scission by HF(aq) with H3PO4(aq) of the Si–N bond in the Si(NH2)F2-NHSiH3 cluster model of SiN_x, explicit solvation by 3 extra waters, 1 molar etchant in preassociated form, associative channel / ωB97M-V/SMD//B3LYP-D4 (remark: this method missed its lab check; no saddle was found, so a constrained structure stands in for it; in ωB97M-V/SMD it lies below a neighboring minimum, so is no barrier from that side) / ΔG_TS4 relative to the sum of the isolated reactants (Si-O scission, T = 25 °C) -24.4 kJ/mol
gaseous GeH(SiH3), name: hydrido(silyl)germanium / binary-encounter-Bethe (BEB) theory on G0W0 levels//ωB97X-D3(BJ) (remark: not checked against measurements) / ionization rate constant K_iz for Maxwellian electrons at T_e = 2 eV 5.7e-16 m³/s / ionization rate constant K_iz for Maxwellian electrons at T_e = 3 eV 3.8e-15 m³/s / ionization rate constant K_iz for Maxwellian electrons at T_e = 5 eV 2.1e-14 m³/s / ionization rate constant K_iz for Maxwellian electrons at T_e = 10 eV 8.8e-14 m³/s
wurtzite ZnO(0001) capacitor with short-circuited Ni(111) electrodes, monodomain ferroelectric 8 cation layers thick, fcc Ni strained to be commensurate with it, sharp interfaces, layers indexed from the interface where P points into the film / r2SCAN+rVV10 (remark: not checked against measurements) / cation–anion polar displacement along the film normal in cation plane 1 0.64 Å / cation–anion polar displacement along the film normal in cation plane 2 0.65 Å / cation–anion polar displacement along the film normal in cation plane 3 0.64 Å / cation–anion polar displacement along the film normal in cation plane 4 0.64 Å / cation–anion polar displacement along the film normal in cation plane 5 0.64 Å / cation–anion polar displacement along the film normal in cation plane 6 0.64 Å
fluorinated bixbyite In2O3(111), with 10.1 F per nm², recoil ejection of F from the surface, F atom 0.39 Å below the topmost atom, with 2 F-In bonds to the surface, 5.52 eV recoil along the outward surface normal, 1.78 nm² cell, 0 K, single trajectory / r2SCAN molecular dynamics / normal kinetic energy of the F atom at 7.39 fs 4.65 eV / normal kinetic energy of the F atom at 15.84 fs 3.22 eV / normal kinetic energy of the F atom at 24.3 fs 2.21 eV / normal kinetic energy of the F atom at 36.74 fs 1.43 eV / normal kinetic energy of the F atom at 51.71 fs 1.02 eV / normal kinetic energy of the F atom at 68.7 fs 0.83 eV
anatase titanium(IV) oxide [I41/amd], Ni_Ti, total magnetic moment 2 μB for q = +2 and 1 μB for q = +1 / DD-r2SCAN (remark: the same atoms are lower as another defect; the host also self-traps holes; such values missed their lab check) / vertical optical transition energy for hole ionization at q = +2 2.02 eV
4H-carborundum, F_i-Al_Si pair, hexagonal Si site, spin moment 1 μB in charge state -1 and 0 μB in charge state -2 / r2SCAN (remark: one charge is never the lowest (negative U); the pair isn't bound at some charges; such values missed their lab check) / ħω_eff, charge state q = -1, along the -1/-2 configuration coordinate 36 meV / relaxation energy in charge state -2, from the equilibrium geometry of charge state -1 0.99 eV / Huang–Rhys factor S for relaxation in charge state -2 from the geometry of charge state -1 16 / ħω_eff, charge state q = -2, along the -1/-2 configuration coordinate 59 meV / PL band width W(0 K) for electron capture by the -1 state 0.57 eV
3C polytype of SiC (F-43m) with indium substituting for 6.25% of the carbon at a dopant density of 3.0×10²¹ cm⁻³, periodic charge-neutral doping, pristine r2SCAN lattice constants, SOC not included / TASK on r2SCAN geometries (remark: not checked against measurements; the valence band edge is ill-defined) / ΔE_VBM (doped − undoped, lowest sublevel, maj. spin) -0.590 eV / spectral wt. (lowest VB-edge sublevel, maj. spin) 67 % / energy of the second-lowest majority-spin VBM-derived level relative to the undoped VBM 1.988 eV / majority-spin spectral weight carried by the second-lowest level arising from the splitting of the valence band maximum (VBM) 24 %
monoclinic gallium sesquioxide, C_O-Be_Ga pair, charge +1, at a 4-fold site of Ga, 4-fold site of Ga and a 3-fold site of O, C1 symmetry, local vibrational mode: the 3rd highest of 3, shared by the defect's Be and C / r2SCAN / mode kinetic energy fraction on the defect Be 0.59 / mode kinetic energy fraction on the defect C 0.20 / fraction of the mode's kinetic energy on one O atom 1.55 Å from the defect Be atom 0.12 / fraction of the mode's kinetic energy on one O atom 1.51 Å from the defect Be atom 0.05
amorphous In-Ga-Zn-O (In:Ga:Zn = 2:3:1), Ga atom (neighbours O at 1.88, 1.92, 1.94 and 2.00 Å; H at 1.61 Å; nearest metal Ga at 2.99 Å; 1.61 Å from the defect) at an O vacancy holding one H (charge -1; as H on metal; the missing O was bonded to 1 In, 2 Ga and 1 Zn; nearest metals In at 1.6 Å, Ga at 2.0 Å, Ga at 2.1 Å, Zn at 2.7 Å and Ga at 3.5 Å) / LAK on r2SCAN geometries (remark: such values missed their lab check; a learned potential made the glass; it may ionize in a larger cell; metals trap two of the electrons, and in HSE06 such forms are almost never as stable as charge +1) / ⁷¹Ga C_Q 24.8 MHz / asymmetry η_Q of the quadrupole coupling tensor 0.86
bare TiN(100), reaction W(NtBu)2(NMe2)2 → W(NtBu)2(NMe2)* + NMe2* (dissociative adsorption), 1.16 nm² cell / transition-state theory on r2SCAN+rVV10 (remark: this method missed its lab check on barriers; a lower path may exist; crowded by its periodic images) / log10(k/s⁻¹) from the adsorbed state at 100 °C -0.4 / log10(k/s⁻¹) from the adsorbed state at 200 °C 2.6 / log10(k/s⁻¹) from the adsorbed state at 300 °C 4.5 / log10(k/s⁻¹) from the adsorbed state at 400 °C 5.9
Cl/Si0.5Ge0.5(100)-(2×1) at a coverage of 1 Cl per dimer atom, one impact of a neutral 25 eV Kr atom, normal incidence, b(Cl) = 0.53 Å and b(Ge) = 1.22 Å, with Cl 2.0 Å above the top and Ge at it, T_s = 0 K, depth counted from the highest atom of the host, positive below / r2SCAN molecular dynamics (remark: one trajectory, not a mean) / change in potential energy ΔU at t = 1.3 fs -0.02 eV / change in potential energy ΔU at t = 9.8 fs 0.06 eV / change in potential energy ΔU at t = 18.5 fs 0.90 eV / change in potential energy ΔU at t = 27.5 fs 5.21 eV / change in potential energy ΔU at t = 33.7 fs 9.25 eV / change in potential energy ΔU at t = 41.1 fs 12.29 eV
amorphous GaZnO_x (Ga/Zn = 1/5), O atom (bonded to 1 Ga and 3 Zn; 2.59 Å from the defect) at an O vacancy holding one H (charge -1; as H on metal; the missing O was bonded to 4 Zn; nearest metals Zn at 1.6 Å, Zn at 1.7 Å, Zn at 1.7 Å, Zn at 2.2 Å and Zn at 3.5 Å) / r2SCAN (remark: such values missed their lab check; a learned potential made the glass; metals trap two of the electrons, and in HSE06 such forms are almost never as stable as charge +1) / ¹⁷O quadrupole coupling C_Q (eQV_zz/h) -3.13 MHz / asymmetry η_Q of the quadrupole coupling tensor 0.41
amorphous In-Ga-Zn-O (In:Ga:Zn = 1:4:1), O atom (of a hydroxyl; neighbours Ga at 1.93 Å (which has 5 O), Zn at 1.99 Å (3 O), In at 2.45 Å (5 O); H at 0.999 Å; 1.0 Å from the defect) at interstitial H (charge -1; as a hydroxyl; nearest metals Ga at 2.4 Å, Zn at 2.5 Å, Ga at 2.8 Å, In at 2.8 Å and Zn at 3.0 Å) / r2SCAN (remark: not checked against measurements; a learned potential made the glass; metals trap two of the electrons, and in HSE06 such forms are almost never as stable as charge +1; without the cell's charged background, about 0.2 eV higher per unit of positive charge; with the core hole its sign may differ) / O 1s binding energy shift in the initial-state approximation, relative to the O mean in the pristine film 0.31 eV / initial-state O 1s core-level binding energy shift relative to the same atom in the defect-free structure 0.28 eV
hexagonal lanthanum sesquioxide, Y_La-Al_La pair, charge +1, spin 1/2, about C1 symmetry, nucleus: Al with 4 O at 1.80 to 1.81 Å, part of the defect, 3.58 Å from the atom with the most spin / DD-PBE0 on HSE06 geometries (remark: a lower, rearranged state exists; the isotropic part lacks core polarization) / ²⁷Al isotropic hyperfine coupling constant -0.48 MHz / ²⁷Al dipolar hyperfine coupling b (A_∥ = a_iso + 2b) 0.38 MHz
GaAs [F-43m], Se on As's site at the Ga core of the 30° Shockley partial, Burgers vector 1/6⟨112⟩, line along ⟨110⟩, glide plane (111), core structure: glide set, with its core atoms paired along the line, one defect per 16.0 Å of line / r2SCAN (remark: this method missed its lab check in Si; includes the potential of a charged line, which depends on the cell) / segregation energy to the dislocation with E_F at VBM + 0.18 eV, sign chosen so that positive means attraction 0.35 eV / segregation energy to the dislocation with E_F at VBM + 0.88 eV, sign chosen so that positive means attraction 0.35 eV
amorphous InGaO_x (In/Ga = 3/1), In atom (bonded to 5 O; 2.85 Å from the defect) at an O vacancy (charge +2; the missing O was bonded to 3 In; nearest metals In at 2.5 Å, In at 2.6 Å, In at 2.9 Å, Ga at 3.1 Å and In at 3.2 Å) / r2SCAN (remark: such values missed their lab check, which had only other elements; a learned potential made the glass; includes a lasting rearrangement of the glass) / ¹¹⁵In C_Q 253 MHz / asymmetry η_Q of the quadrupole coupling tensor 0.53
AuAl2 (gold dialuminide) [Fm-3m], isolated [110] nanowire with a diameter of 0.57 nm, made, wire stoichiometry Al4Au2, 6 atoms in the 1D unit cell / PBEsol on rescaled r2SCAN geometries (remark: this method missed its lab check on elements' work functions; partly reconstructed from the ideal cut; run without spin, though it may be magnetic) / work function 4.41 eV
N/H anion-codoped Pca21 HfO2, N on 3.12% and H on 3.12% of the anion sublattice, no external stress, supercell composition Hf32O60N2H2 / r2SCAN+rVV10 (remark: not checked against measurements) / unit-cell dimension a 5.226 Å / lattice constant b 5.020 Å / c-axis length 5.056 Å
polar Pca2₁ phase of HfO2 with 3.12 cat.% Y and 3.12 cat.% V, zero stress, one Hf30YVO64 SQS supercell, coherent switching, oxygen moving across the cation planes, Pbcm pathway / r2SCAN+rVV10 (remark: this method missed its lab check; real films switch at far lower fields) / forward intrinsic coercive field (maximum-slope estimate from the switching path) 16.7 MV/cm / intrinsic E_c from the steepest slope of the path (backward) 15.9 MV/cm
heavily doped AlP (F-43m) with 1.56% substitution of P by S ([S] = 3.8×10²⁰ cm⁻³), periodic charge-neutral doping, pristine r2SCAN lattice constants, SOC not included / r2SCAN (remark: not checked against measurements) / calculated E_C − E_V of the undoped host 1.933 eV
ZrSiO4 [I41/amd], P on Si's site next to a vacancy of Si, charge 0, Cs symmetry, local vibrational mode: the highest of 2, mainly a stretch of O-O / PBEsol at r2SCAN's lattice (remark: its lab check passed, but had no case like this) / harm. freq. 1219 cm⁻¹
Zn2SnO4 (P4122) doped to 3.1×10²¹ cm⁻³ with W on the Sn sublattice (25% of sites), periodic charge-neutral doping, pristine r2SCAN lattice constants, SOC not included / HSE06 on r2SCAN geometries (remark: not checked against measurements) / mean energy of the minority-spin W d level in the conduction band relative to the VBM 6.07 eV / lower edge of the minority-spin W d resonance in the conduction band relative to the valence band maximum 5.51 eV / top of the minority-spin W d level in the conduction band above the valence band edge 6.77 eV / occupancy f of the W-d level in the CB (minority spin) 0.0 % / W projection of the minority-spin W d-like band in the CB 65 %
SiH3Cl adsorbed on O-precovered (17.0 nm⁻²) Si-terminated Mo3Si(110), periodic surface cell of 1.35 square nanometres / optB88-vdW//rev-vdW-DF2 (remark: the same calculation in rev-vdW-DF2 missed its lab check on clean surfaces; the surface itself rearranges; the layer rearranges into a lower form than its reference; it may split as it lands; the search may have missed a lower arrangement of the layer; may include a further rebuilding of the surface; it binds differently on the clean surface) / E_ads − E_ads(clean surface), positive if weaker 0.99 eV
surface obtained by adding 1.4 N atoms per nm² to bare Cu(110), recoil ejection of N from the surface, 0.72 nm² slab at 0 K, outermost N launched along the outward normal, 5 bonds to substrate Cu / r2SCAN+rVV10 on r2SCAN geometries (remark: the same calculation in r2SCAN missed its lab check on differences between elements' cohesive energies) / energy to remove a neutral N atom to infinity without relaxation 4.67 eV
cubic yttrium sesquioxide, Hf_Y-Ca_Y pair, charge -1, spin 1/2, on the Y site with 6 O at a mean 2.28 Å and the Y site with 6 O at a mean 2.28 Å, about C1 symmetry, nucleus: Y with 6 O at 2.24 to 2.39 Å, 3.8 Å from the atom with the most spin / DD-PBE0 on HSE06 geometries / net spin within the atom's Voronoi cell 0.128 electrons
Si(001)-2×1 with adsorbed Cl on all spectator sites, band of the antisymmetric Si-Cl stretch of Cl bonded to Si (one mode per cell) at the reacting site after the step SiHCl3(g) → SiHCl2* + Cl* (at the two atoms of one dimer (bare Si and bare Si)), slab model with a cell area of 2.4 nm² / PBEsol (remark: not checked against measurements; the product may have lower forms) / I_IR per cell (E ⊥ surface) 0.0 km/mol
TiSi2 (titanium disilicide) [Cmcm], N interstitial migration, ∥ [001] (fastest axis), P_N2 = 1 bar, hypothetical dilute solid solution with no compound formed / r2SCAN+rVV10 + harmonic transition-state theory on rescaled r2SCAN geometries and vibrations (remark: not checked against measurements; an unconverged hop may be higher) / log₁₀ of the permeability Φ (atoms m⁻¹ s⁻¹) at 100 °C -11.0 / log₁₀ of the permeability Φ (atoms m⁻¹ s⁻¹) at 400 °C 1.9 / log₁₀ of the permeability Φ (atoms m⁻¹ s⁻¹) at 800 °C 7.9
rhombohedral lanthanum aluminium oxide [R-3c], Ti_La / HSE06 (remark: this method missed its lab check) / max. stable charge state q 1 e / lower end of the stable charge-state range -1 e
SiH3N(CH3)2* dissociation into N(CH3)2* and SiH3* on the Si/Ti-terminated Ti5Si3(0001) surface / rev-vdW-DF2 (remark: the program warned about an electronic state; it probably has a faster way to split) / TS N···Si distance (bond cleavage) 3.19 Å / transition-state imaginary-mode wavenumber with immobile slab atoms, sign dropped 89 cm⁻¹ / net Bader charge of the adsorbate at the transition state -1.21 e / ZPE(TS) − ZPE(reactant state) -0.06 eV
amorphous In-Ga-Zn-O (In:Ga:Zn = 2:1:2), O atom (bonded to 1 Ga and 2 Zn; to 1 In, 1 Ga and 2 Zn without the defect; 3.37 Å from the defect) at an O vacancy (charge 0; the missing O was bonded to 3 In and 1 Zn; nearest metals In at 1.7 Å, Zn at 1.8 Å, In at 2.1 Å, In at 2.6 Å and Zn at 3.5 Å) / HSE06 on r2SCAN geometries (remark: such values missed their lab check; a learned potential made the glass) / ¹⁷O quadrupole coupling C_Q (eQV_zz/h) 2.73 MHz
amorphous InGaZnO4 with 6.9 OH groups/nm², surface O atom (bonded to 2 Zn, and to B of the adsorbate; 0.1 Å below the adsorbate-free surface's top heavy atom) beside the adsorbed product of the step O-H* + O-BCl2* → (O)2BCl* + HCl (earlier: BCl3 binds at O-H and loses Cl as HCl), coverage = 0.86/nm2 / r2SCAN+rVV10 (remark: one small patch, and a learned potential made the glass; the surface is metastable, as it has a lower form; the product may have lower forms) / minimum bond distance r_min(O–Zn) 1.99 Å / distance from O to its farthest bonded Zn neighbor 2.03 Å / d(O–B_ads) 1.36 Å
β-Si3N4(0001) with 6.0 NH2 and 6.0 NH per nm², reaction N-SiH2(NEt2)* + NH2 → N-SiH2(NH2)* + NEt2 (ligand's substitution by a radical; following N-H* + SiH2(NEt2)2 → N-SiH2(NEt2)* + HNEt2; the grafted Si is bonded to one NH of the surface), 1.50 nm² cell / r2SCAN+rVV10 / ΔZPE‡ from the initial state of the path 0.04 eV / difference in zero-point energy between the transition state and the separated reactants 0.12 eV / change in the reaction energy on including ZPE, for separated reactants going to separated products 0.06 eV